compound; symmetry; case; theory; result
Ag2TiS2Te; Cmc21; -; DFT-PBEsol; electron effective mass 1.21 m0
tetragonal LiPt2Zr; No. 123; constrained to the LiNbPt2 lattice; DFT-PBEsol; "C44 93.20 GPa; ν_H 0.327; speed of sound (longitudinal, polycrystalline) 4.410 km s⁻¹; v_t (polycrystal) 2.237 km s⁻¹; θ_D from the mean sound velocity 308.6 K"